PET-OMat-S (machine-learned potential) gives Hf3Ag3Sn2 (P4mm) (remark: without LO-TO splitting) a top zone-centre optical mode of 157 cm⁻¹. SCC-DFTB (tight binding) predicts that R8 Si (R-3) (remark: without LO-TO splitting) has a top zone-centre optical mode of 484 cm⁻¹. When Si (Fd-3m) is measured, the highest zone-centre phonon is 523 cm⁻¹ (298 K, Raman scattering). PET-MAD-S 1.6 (machine-learned potential) gives A15 V3Si (ε_biax = +1% in the (111) plane, all other strains zero) (remark: without LO-TO splitting) a top zone-centre optical mode of 351 cm⁻¹. PBE+D3 predicts that double perovskite Cs2CuInBr6 (remark: without LO-TO splitting) has a top zone-centre optical mode of 146 cm⁻¹.